{"formula": "Si2Cl6 on Si-terminated tetragonal MoSi2(112) with 6.5 preadsorbed Cl atoms per nm²", "case": "surface cell area 1.24 nm²", "xc": "RPBE//rev-vdW-DF2", "remark": "the same calculation in rev-vdW-DF2 missed its lab check on clean surfaces; the surface itself rearranges; may include a further rebuilding of the surface", "adsorption energy, with more negative values meaning stronger binding [eV]": 0.36, "coverage-induced change in adsorption energy from the clean surface (positive if weaker) [eV]": -0.01}
{"formula": "wurtzite BeO", "sg": "P63mc", "case": "interstitial Pd", "xc": "HSE06", "dNN(Pd–O) at q = +4 [Å]": 1.92, "dNN(Pd–O) at q = +3 [Å]": 1.94, "dNN(Pd–O) at q = +2 [Å]": 1.86, "dNN(Pd–O) at q = +1 [Å]": 1.94, "dNN(Pd–O) at q = 0 [Å]": 1.89, "dNN(Pd–Be) at q = -2 [Å]": 2.00}
{"formula": "amorphous In-Ga oxide (In:Ga = 1:2)", "case": "O atom (bonded to 3 Ga; 2.48 Å from the defect) at interstitial H (charge +1; as a hydroxyl; nearest metals Ga at 2.3 Å, Ga at 2.4 Å, In at 2.8 Å, Ga at 3.0 Å and Ga at 3.0 Å)", "xc": "HSE06 on r²SCAN geometries", "remark": "such values missed their lab check; a learned potential made the glass; the sign means little, as η is near 1", "¹⁷O quadrupole coupling C_Q (eQV_zz/h) [MHz]": 5.34}
{"formula": "InGaZnO4 with an amorphous structure", "case": "reaction In-O + NH3 → In-NH2 + H-O of one molecule with one In-O bond, for one 2.09 Å bond chosen for a low-energy transition state, attacked In bonded to 5 O, leaving O bonded to 1 Zn and 2 In at 93° and 132° to that bond", "xc": "r²SCAN+rVV10", "remark": "barely checked against measurements; a learned potential made the glass; other bonds change too; probably about 0.2 eV too low, to judge by coupled cluster on molecules; the search is unsure in glasses with a metal; includes a lasting rearrangement of the glass; a higher saddle may lie on the way", "transition-state energy relative to the gas-phase molecule and pristine glass [eV]": 0.71}
{"formula": "monoclinic HfO2", "sg": "#14", "case": "Ni in an interstitial position (Ni_i), total magnetic moment 1 μB for q = +3 and 0 μB for q = +2", "xc": "r2SCAN", "remark": "from an extrapolated curve; such values missed their lab check", "relaxation energy in charge state +3, from the equilibrium geometry of charge state +2 [eV]": 0.74, "electron–phonon coupling strength (Huang–Rhys factor) in charge state +3, from the geometry of charge state +2": 23}
{"formula": "Mo substituting for Co at the coincidence interface of Si-terminated CoSi2(111) with two sheets of graphene", "case": "most stable site, one solute atom per 1.10 nm², matched at 3:7 surface cells, rotated by 10.9°, graphene strained by 0.1% and 0.1%", "xc": "r²SCAN+rVV10", "remark": "an idealized interface, with no sites tried inside the graphene; a lower, rearranged form isn't counted", "d_min(Mo-Si) at the Mo solute [Å]": 2.36, "d_min(Mo-Co) at the Mo solute [Å]": 3.20, "Bader charge on the Mo solute atom [e]": 0.07, "site volume of the Mo solute from Voronoi tessellation [Å³]": 16.9}
{"formula": "amorphous 1:4:1 indium-gallium-zinc oxide", "case": "Ga atom (bonded to 5 O; 2.57 Å from the defect) at an O vacancy (charge 0; the missing O was bonded to 1 In, 1 Ga and 1 Zn; nearest metals In at 2.3 Å, Zn at 2.3 Å, Ga at 2.6 Å, Ga at 2.6 Å and Zn at 3.2 Å)", "xc": "r2SCAN", "remark": "such values missed their lab check; a learned potential made the glass; it may ionize in a larger cell; includes a lasting rearrangement of the glass", "⁷¹Ga NMR quadrupolar coupling parameter C_Q [MHz]": -23.6, "asymmetry parameter η of the electric field gradient tensor": 0.85}
{"formula": "Ru(0001) with 1 ML of H in fcc sites", "case": "C atom (in C8H22N2Si; bonded to N and 3 C; C-N 1.48 Å, C-C 1.53 Å) of reacted SiH2(NHtBu)2 (turned into C8H23N2Si (with H from the slab, on Ru)), surface concentration Γ = 0.63 nm⁻²", "xc": "RPBE ΔSCF on r²SCAN+rVV10 geometries", "remark": "not checked against measurements; other products may be lower; the hole is probably overscreened in this small cell; a charge-transfer final state, so the main line may lie higher", "core-level C 1s binding-energy shift (relative to C bonded to N and 3 C in gaseous SiH2(NHtBu)2, after adding the adsorbate-free surface's work function) [eV]": 0.13}
{"formula": "bare bixbyite In2O3(111)", "case": "C atom (bonded to O and 2 C, and to O of the surface) of intact adsorbed acetylacetone (enol), coverage 0.56 per nm²", "xc": "r²SCAN+rVV10", "remark": "at best metastable, as a reacted form is lower", "d_C-O [Å]": 1.46, "length of the shortest carbon–carbon bond [Å]": 1.50, "largest bonded C–C distance [Å]": 1.51, "C–O(surf) bond length [Å]": 1.44, "height z (z = 0 at the top heavy atom of the adsorbate-free surface) [Å]": 1.4}
{"formula": "W on the Sc site at the coincidence interface between Al3Sc(111) and O-terminated α-quartz SiO2(0001)", "case": "1 solute per 0.87 nm², 3:4 surface unit cell match, twist angle 30°, SiO2 strain 1.7% and 1.7%", "xc": "r2SCAN", "remark": "not checked against measurements; an idealized interface, with no sites tried inside the SiO2; the partner has distorted; a lower structure may exist", "segregation energy at the most stable site, relative to a substitutional site in bulk Al3Sc (negative = favorable segregation) [eV]": -0.63}
{"formula": "silicon vacancy (V_Si) in the vicinity of the Si(001)-HfSiO4 interface", "case": "on the Si side, 4.6 Å from interface 1 (HfSiO4 on the top (001) face of Si), site with 4 Si nearest neighbors", "xc": "HSE06", "remark": "one site in one model", "net spin magnetic moment in charge state 0 [Bohr magnetons]": 0.00, "minimum Si–Si distance across the vacancy (q = 0) [Å]": 2.69}
{"formula": "RuSi", "sg": "#221", "case": "Ag diffusing by the vacancy mechanism, occupying the Ru lattice site, associated with a missing Ru atom", "xc": "optB86b-vdW on r²SCAN geometries", "remark": "not checked against measurements; may not be converged with the cell's size", "vacancy–solute binding energy, positive for attraction [eV]": 0.30}
{"formula": "clean Rh(111) surface", "case": "band of the symmetric Rh-O stretch of OH bonded to three Rh (one mode per cell) at the reacting site after the step H2O → OH* + H* (H2O dissociates at a bond to H), cell area 1.0 nm²", "xc": "PBEsol", "remark": "not checked against measurements; the product may have lower forms", "IR intensity per cell with the field normal to the surface [km/mol]": 1.6}
{"formula": "C", "sg": "#227", "case": "substitutional Ag impurity (AgC), total magnetic moment 2 μB for q = +1 and 3 μB for q = 0", "xc": "r2SCAN", "remark": "the spin is unsure; such barriers missed their lab check, and real ones can be far lower", "activation barrier for capture of a hole at charge 0, Marcus model [eV]": 1.55}
{"formula": "CuInP2S6-type monolayer of CuInP2Se6", "case": "biaxially strained by -4%, polar distortion removed, polar-phase cell retained", "xc": "r²SCAN+rVV10", "remark": "not checked against measurements; it has no polar well", "total energy minus that of the polar form [meV per 10-atom cell]": -0.1}
{"formula": "clean TiN(100) slab", "case": "C atom (bonded to 3 H and C) of intact adsorbed RuCpEt(CO)2, surface concentration Γ = 0.86 nm⁻²", "xc": "RPBE ΔSCF on r²SCAN+rVV10 geometries", "remark": "its lab check passed, but had no case like this; the hole is probably overscreened in this small cell", "C 1s core-level binding energy relative to EF (calibrated against one experimental peak) [eV]": 285.49}